Computed values

Task: estimate the PBEsol result for MgHfF6 (space group R-3).
Answer: Voigt–Reuss–Hill shear modulus 36.33 GPa, Young's modulus (Voigt–Reuss–Hill average) 89.73 GPa, C11 100.5 GPa, C12 18.55 GPa and C13 45.29 GPa

Task: estimate the PET-OMat-S (machine-learned potential) result for MgCdGe2As4 (space group I-4).
Answer: Voigt–Reuss–Hill shear modulus 25.90 GPa, Young's modulus (Voigt–Reuss–Hill average) 66.27 GPa, C11 76.28 GPa, C12 38.61 GPa, C13 38.40 GPa and C33 68.09 GPa

Task: estimate the PET-OMat-S (machine-learned potential) result for HfTaCu (space group P4/mmm).
Answer: Voigt–Reuss–Hill shear modulus 50.99 GPa, Young's modulus (Voigt–Reuss–Hill average) 136.8 GPa, C11 194.8 GPa, C12 103.8 GPa, C13 127.6 GPa and C33 189.8 GPa

Task: estimate the PET-OMat-S (machine-learned potential) result for tetragonal Mn2FeZn (space group P4/mmm) (remark: doubtful: it relaxed to a cell whose proportions differ from the given one's by over 8%).
Answer: Voigt–Reuss–Hill shear modulus 55.60 GPa, Young's modulus (Voigt–Reuss–Hill average) 137.1 GPa, C11 128.6 GPa, C12 70.04 GPa, C13 73.65 GPa and C33 91.34 GPa

Q: What does MACE-MPA-0 (machine-learned potential) give for MgYGaSn (space group Pmmm)?
A: The Voigt–Reuss–Hill shear modulus is 34.85 GPa, the Young's modulus (Voigt–Reuss–Hill average) is 86.87 GPa, the VRH Poisson's ratio is 0.246, the polycrystalline longitudinal elastic wave velocity v_l is 4.335 km s⁻¹, the transverse sound velocity v_t of the polycrystalline aggregate is 2.515 km s⁻¹ and the elastic Debye temperature θ_D is 293.3 K.

Q: What does PBEsol give for orthorhombic AgHg2GaSe2S2 (space group Fmm2)?
A: The Voigt–Reuss–Hill shear modulus is 16.84 GPa, the Young's modulus (Voigt–Reuss–Hill average) is 46.18 GPa, the largest normal-mode wavenumber at the simulation cell's Brillouin-zone center is 311.1 cm⁻¹, the mixing energy relative to AgHg2GaSe4 and AgHg2GaS4 in the I-42m structure is 5.499 meV per atom, the VRH Poisson's ratio is 0.371 and the polycrystalline longitudinal elastic wave velocity v_l is 3.499 km s⁻¹.

Task: estimate the PBEsol result for CsKSb2STe2Se (space group P1).
Answer: Voigt–Reuss–Hill shear modulus 4.93 GPa, Young's modulus (Voigt–Reuss–Hill average) 12.98 GPa, largest normal-mode wavenumber at the simulation cell's Brillouin-zone center 328.2 cm⁻¹, mixing energy relative to K2Sb2STe2Se and Cs2Sb2STe2Se in the P1 structure -2.177 meV per atom, VRH Poisson's ratio 0.316 and polycrystalline longitudinal elastic wave velocity v_l 2.061 km s⁻¹

Task: estimate the PET-OMat-S (machine-learned potential) result for trigonal W3VN4 (space group P3m1).
Answer: Voigt–Reuss–Hill shear modulus 56.06 GPa, Young's modulus (Voigt–Reuss–Hill average) 157.7 GPa, C11 336.3 GPa, C12 210.7 GPa, C13 235.1 GPa and C33 576.1 GPa

Task: estimate the PET-MAD-S 1.6 (machine-learned potential) result for tetragonal In2GeS (space group I-42d).
Answer: Voigt–Reuss–Hill shear modulus 18.86 GPa, Young's modulus (Voigt–Reuss–Hill average) 50.74 GPa, C11 65.17 GPa, C12 49.64 GPa, C13 45.22 GPa and C33 81.97 GPa

Task: estimate the PET-OMat-S (machine-learned potential) result for K2NaLiTe2 (space group P-4m2).
Answer: Voigt–Reuss–Hill shear modulus 10.19 GPa, Young's modulus (Voigt–Reuss–Hill average) 25.70 GPa, C11 33.20 GPa, C12 8.09 GPa, C13 12.59 GPa and C33 28.41 GPa

Task: estimate the PET-OMAD-S (machine-learned potential) result for tetragonal AgLaF4 (space group P4/mmm).
Answer: Voigt–Reuss–Hill shear modulus 100.8 GPa, Young's modulus (Voigt–Reuss–Hill average) 251.5 GPa, C11 277.0 GPa, C12 97.87 GPa, C13 92.58 GPa and C33 385.9 GPa

Task: estimate the PET-OMat-S (machine-learned potential) result for tetragonal Co6CuRuAl4 (space group I4mm).
Answer: Voigt–Reuss–Hill shear modulus 70.07 GPa, Young's modulus (Voigt–Reuss–Hill average) 183.9 GPa, largest normal-mode wavenumber at the simulation cell's Brillouin-zone center 372.0 cm⁻¹, VRH Poisson's ratio 0.312, polycrystalline longitudinal elastic wave velocity v_l 5.965 km s⁻¹ and transverse sound velocity v_t of the polycrystalline aggregate 3.119 km s⁻¹

Task: estimate the PBEsol result for AlGa3Te6 (space group P1).
Answer: Voigt–Reuss–Hill shear modulus 17.26 GPa, Young's modulus (Voigt–Reuss–Hill average) 42.73 GPa, largest normal-mode wavenumber at the simulation cell's Brillouin-zone center 329.1 cm⁻¹, mixing energy relative to Al2Te3 and Ga2Te3 in the Imm2 structure 1.276 meV per atom, VRH Poisson's ratio 0.238 and polycrystalline longitudinal elastic wave velocity v_l 3.049 km s⁻¹

Task: estimate the PET-OMat-S (machine-learned potential) result for cubic Ca4Pd (space group Pm-3m).
Answer: Voigt–Reuss–Hill shear modulus 14.43 GPa, Young's modulus (Voigt–Reuss–Hill average) 36.33 GPa, C11 54.46 GPa, C12 10.41 GPa, C44 10.80 GPa and VRH Poisson's ratio 0.259

Task: estimate the PET-OMat-S (machine-learned potential) result for monoclinic BaSrAg2S2Se (space group Cm).
Answer: Voigt–Reuss–Hill shear modulus 19.66 GPa, Young's modulus (Voigt–Reuss–Hill average) 50.70 GPa, largest normal-mode wavenumber at the simulation cell's Brillouin-zone center 241.2 cm⁻¹, mixing energy relative to Ba2Ag2S2Se and Sr2Ag2S2Se in the C2/m structure 5.414 meV per atom, VRH Poisson's ratio 0.289 and polycrystalline longitudinal elastic wave velocity v_l 3.635 km s⁻¹

Task: estimate the MACE-MPA-0 (machine-learned potential) result for Mg3Pd2In (space group P4/mmm).
Answer: Voigt–Reuss–Hill shear modulus 24.18 GPa, Young's modulus (Voigt–Reuss–Hill average) 63.76 GPa, C11 89.72 GPa, C12 45.11 GPa, C13 51.45 GPa and C33 61.23 GPa

Q: What does PBEsol give for cubic Pt4Al3Sn5 (space group P-43m)?
A: The Voigt–Reuss–Hill shear modulus is 37.91 GPa, the Young's modulus (Voigt–Reuss–Hill average) is 103.0 GPa, the largest normal-mode wavenumber at the simulation cell's Brillouin-zone center is 246.1 cm⁻¹, the VRH Poisson's ratio is 0.358, the polycrystalline longitudinal elastic wave velocity v_l is 4.146 km s⁻¹ and the transverse sound velocity v_t of the polycrystalline aggregate is 1.949 km s⁻¹.

Task: estimate the SevenNet-l3i5+D3(BJ) (machine-learned potential) result for Be5SSe4 (space group R3m).
Answer: Voigt–Reuss–Hill shear modulus 41.79 GPa, Young's modulus (Voigt–Reuss–Hill average) 108.1 GPa, C11 150.5 GPa, C12 59.36 GPa, C13 50.60 GPa and C33 165.1 GPa

Q: What does PET-OMAD-S (machine-learned potential) give for tetragonal Ca2PtSn (space group P4/mmm)?
A: The Voigt–Reuss–Hill shear modulus is 29.10 GPa, the Young's modulus (Voigt–Reuss–Hill average) is 73.19 GPa, the C11 is 81.25 GPa, the C12 is 27.80 GPa, the C13 is 37.00 GPa and the C33 is 88.60 GPa.

Task: estimate the PBEsol result for rhombohedral Mg2Zn3S4Te (space group R3m).
Answer: Voigt–Reuss–Hill shear modulus 17.28 GPa, Young's modulus (Voigt–Reuss–Hill average) 47.35 GPa, C11 94.41 GPa, C12 45.29 GPa, C13 37.51 GPa and C33 117.8 GPa

Q: What does SevenNet-l3i5 (machine-learned potential) give for monoclinic AgTl2TaO4 (space group Cm)?
A: The Voigt–Reuss–Hill shear modulus is 8.38 GPa, the Young's modulus (Voigt–Reuss–Hill average) is 22.87 GPa, the VRH Poisson's ratio is 0.364, the polycrystalline longitudinal elastic wave velocity v_l is 2.236 km s⁻¹, the transverse sound velocity v_t of the polycrystalline aggregate is 1.033 km s⁻¹ and the elastic Debye temperature θ_D is 127.4 K.

Q: What does PET-OMat-S (machine-learned potential) give for rhombohedral Zr4S7Te (space group R3m)?
A: The Voigt–Reuss–Hill shear modulus is 25.02 GPa, the Young's modulus (Voigt–Reuss–Hill average) is 61.55 GPa, the C11 is 70.27 GPa, the C12 is 20.30 GPa, the C13 is 19.63 GPa and the C33 is 83.43 GPa.

Task: estimate the PBEsol result for AgGa3As2Se2 (space group P-4m2).
Answer: Voigt–Reuss–Hill shear modulus 26.98 GPa, Young's modulus (Voigt–Reuss–Hill average) 70.92 GPa, C11 107.4 GPa, C12 30.53 GPa, C13 50.81 GPa and C33 93.52 GPa

Q: What does PET-OMAD-S (machine-learned potential) give for SiC (space group I212121)?
A: The Voigt–Reuss–Hill shear modulus is 124.6 GPa, the Young's modulus (Voigt–Reuss–Hill average) is 302.5 GPa, the VRH Poisson's ratio is 0.214, the Vickers hardness predicted by an empirical model is 18.82 GPa, the polycrystalline longitudinal elastic wave velocity v_l is 10.59 km s⁻¹ and the transverse sound velocity v_t of the polycrystalline aggregate is 6.392 km s⁻¹.
As measured, SiC (phase not stated) has a shear modulus of 183 GPa (ceramic, pressureless sintered, density 3163 kg/m3), a Young's modulus of 440 GPa (ceramic, fully dense), a hardness of 2500 kgf/mm², a longitudinal speed of sound of 12 km/s (ceramic, sintered) and a transverse speed of sound of 7640 m/s (ceramic, density 3.1 g/cm3, acoustic microscopy pulse echo). As measured, SiC (α (mainly 6H), P63mc) has a Poisson's ratio of 0.16 (ceramic, hot-pressed, Al-based sintering aid, ultrasonic wave speeds).